DFT results

* gas-phase ion-pair formation e⁻ + SbCl2(OMe) → SbCl(OMe)⁺ + Cl⁻ + e⁻: PBE0-D3(BJ)//ωB97X-D3(BJ) (remark: not checked against measurements) thermochemical threshold Eth(0 K) 7.64 eV
* H atom elimination from GaH2(NH2) upon gas-phase electron capture to leave the GaH(NH2)⁻ anion: PBE0-D3(BJ)//ωB97X-D3(BJ) (remark: not checked against measurements) thermochemical threshold Eth(0 K) 2.22 eV
* gas-phase electron-impact dissociative ionization e + BrCN → CN⁺ + Br + 2e, parent molecule: cyanogen bromide: PBE0-D3(BJ)//ωB97X-D3(BJ) thermochemical threshold Eth(0 K) 17.87 eV
* gas-phase dissociative electron attachment e⁻ + AlCl2(dmae) → AlCl(dmae) + Cl⁻, dmae: 2-dimethylaminoethoxo: B2GP-PLYP-D3(BJ)//ωB97X-D3(BJ) (remark: not checked against measurements) thermochemical threshold Eth(0 K) 1.88 eV
* the gas-phase dissociative ionization e⁻ + PH(OMe) → P(OMe)⁺ + H + 2 e⁻: B2GP-PLYP-D3(BJ)//ωB97X-D3(BJ) (remark: not checked against measurements) thermochemical threshold Eth(0 K) 10.90 eV
* the gas-phase dissociative ionization e⁻ + Mo(C6H6)(CO)3 → Mo(C6H6)(CO)2 + CO⁺ + 2 e⁻: ωB97M-V//ωB97X-D3(BJ) (remark: not checked against measurements) thermochemical threshold Eth(0 K) 16.27 eV
* the gas-phase dissociative ionization e⁻ + AlF(NH2)2 → Al(NH2)2⁺ + F + 2 e⁻: B2GP-PLYP-D3(BJ)//ωB97X-D3(BJ) (remark: not checked against measurements) thermochemical threshold Eth(0 K) 13.45 eV
* the gas-phase dissociative electron attachment e⁻ + SnCl3(NHMe) → SnCl2(NHMe) + Cl⁻: r2SCAN-D4//ωB97X-D3(BJ) (remark: not checked against measurements) thermochemical threshold Eth(0 K) -0.20 eV